Ga6AlInP6As2 [P1] by PBEsol → energy of mixing from Ga3AlP3As and Ga3InP3As in the Cm structure 1.159 meV/atom